Calculated properties

We ran r2SCAN+D3(BJ)-ATM on a substitutional P impurity at the Se site in Rb2Cd2OSe2 (C2/m, #12) (1 in 8) and found that its theoretical widest gap near the Fermi level is 1.126 eV and its theoretical gap between filled and empty levels is 0.275 eV.
When Ag2HgSnS2Te2 (C2, #5) is calculated with LC-ωPBE, the theoretical widest gap near the Fermi level is 5.099 eV and the theoretical gap between filled and empty levels is 5.099 eV.
When Sn2ZnO3 (Pmn21, #31) is calculated with r2SCAN meta-GGA, the theoretical widest gap near the Fermi level is 1.317 eV and the theoretical gap between filled and empty levels is 1.317 eV.
We ran B3LYP on monoclinic LaTaO4 and found that its theoretical widest gap near the Fermi level is 5.283 eV and its theoretical gap between filled and empty levels is 5.283 eV.